We ran r²SCAN on AgSnSeI (P3m1, #156) and found that its volume per atom is 31.2 Å3/atom.
When ThBe2H2 (P-3m1, #164) is calculated with r²SCAN, the electrical resistivity of a square nanowire 8 nm wide at 300 K (r2SCAN) is 71.6 μΩ-cm.
We ran r2SCAN+rVV10 on ScRuSb (Pnma, #62) and found that its ν_NQR of the highest-frequency ⁴⁵Sc line is 3.51 MHz.
We ran r2SCAN, of the electrons alone, at long wavelengths on Cs2AgScF6 (Fm-3m, #225) and found that its n is 1.584 and its refractive index anisotropy (Δn) is 0.000.
When cubic perovskite KTaO3 is calculated with r2SCAN+rVV10, the theoretical density is 7.05 g/cm^3, the formation energy ΔEcp relative to the most competing phases is -95 meV/atom and the cohesive energy is 6.55 eV per atom. Experiment gives it a density of 7.022 g/cm³ (cubic perovskite, calculated from crystal structure).
We ran r2SCAN+rVV10 on HgTl3Bi (R3m, #160) and found that its formation enthalpy is -0.01 eV per atom.
When NiP2S6 (P2, #3) is calculated with r2SCAN+rVV10, the theoretical density is 2.65 g/cm^3, the formation energy ΔEcp relative to the most competing phases is 93 meV/atom and the cohesive energy is 3.61 eV per atom.
When ScOF (P21/m, #11) is calculated with HSE06, on the structure from r2SCAN, the ε∞ (HSE06) is 3.27.
When LiNi2CrO4 (Cmmm) is calculated with a learned potential, at 300 K with vibrations, on a structure that the potential relaxed and DFT didn't, the volume at 300 K from a machine-learned potential including vibrational effects is 8.99 Å3/atom.
When ThFeSi (P4/nmm, #129) is calculated with r²SCAN, the formation enthalpy is -0.51 eV per atom.
We ran r2SCAN+rVV10 with independent particles and r2SCAN+rVV10's gap, where absorption reaches 1 per μm on KInTe2 (I4/mcm, #140) (gap: own, wavelength: 589, thickness: 500) (remark: by direct transitions alone, 0.75 eV above the indirect gap) and found that its photon energy at which the absorption coefficient reaches 1 μm⁻¹ is 2.06 eV.
When TlScO2 (Pmmn) is calculated with r²SCAN, the volume per atom is 16.7 Å3/atom.
We ran TASK on ScBr3 (R-3) and found that its calculated smallest vertical gap minus fundamental gap at the TASK level is 0.12 eV.
When LiInSnTe4 (I-4, #82) is calculated with HSE06, the calculated smallest valence-to-conduction band separation at the same k-point is 1.89 eV.
We ran r²SCAN on NaLuO2 (R-3m, #166) and found that its magnetic moment is 0.00 μB/atom.
When Zn2(TeO3)Cl2 (Pccn, #56) is calculated with r2SCAN+D4, the layer exfoliation energy is 17.6 meV/Å².